Within r2SCAN molecular dynamics, the recoil ejection of N from the surface of N/Cu(110) at a coverage of 5.6 atoms/nm² (PKA: outermost N with 4 N–Cu bonds to the surface, E_PKA = 5.747 eV, direction: outward normal, cell: 0.72 nm², temperature: 0 K, one trajectory) is found to have a mag. moment on the N (atomic spheres, 104.04 fs) of 1.90 μB.